r2SCAN predicts that the silver zinc aluminum sulfide AgZn2AlS4 (I-42m, tetragonal) has an effective hole mass parallel to the ab plane of 1.7 m0 and a c-axis hole effective mass of 1.5 m0.

r2SCAN gives the La-Y-In compound La2YIn9 (P4/mmm, tetragonal) a bulk modulus of 56 GPa.